Simulation summary

formula, symmetry, system, functional, ²⁷Al quadrupolar coupling constant [MHz], EFG asymmetry (V_xx − V_yy)/V_zz, Voronoi spin population of the atom [electrons], s-projected spin magnetization within the atom's PAW sphere [electrons], site-projected net spin of p character (PAW sphere) [electrons], integrated d spin density inside the atomic PAW sphere [electrons]
wurtzite AlN, P63mc, "Ge on Al's site next to Ti on Al's site, charge +1, spin 1/2, about Cs symmetry, nucleus: Al with 4 N at 1.88 to 1.91 Å, 3.02 Å from the atom with the most spin", DFT-HSE06, -2.23, 0.62, 0.005, 0.002, 0.001, 0.001